Computed values

Within r2SCAN+U, orthorhombic CsFeTi2O6 (space group Immm) is found to have a V/N of 14.8 Å3/atom.

A neutral N vacancy defect in trigonal Na2TlHf6N9 (space group P-31m) was studied in PBEsol, where its M_tot(with vacancy) − M_tot(pristine) equals 0.00 μ_B.

Within r2SCAN, orthorhombic KCa4Ni4Ru8P12 (space group Cmmm) is found to have a Wulff-shape surface energy Σγ_hkl A_hkl/ΣA_hkl of 0.47 J/m², an area fraction of the dominant facet family in the Wulff shape of 76 %, a flatness of the Wulff construction of 6.78, an elongation of the equilibrium crystal habit of 1.01, a sphericity Ψ of the equilibrium particle shape of 0.54 and a formation energy of a 5 nm nanoparticle of -0.746 eV per atom.

orthorhombic FeSb2 (space group Pnnm) was studied in r2SCAN, where its largest atomic magnetic moment equals 2.09 μ_B, its μ_0M_s equals 0.00 T, its spin polarization ratio at the Fermi energy (absolute value) equals 0.00 % and its E(lowest non-FM order) − E(FM) equals -15 meV per magnetic atom.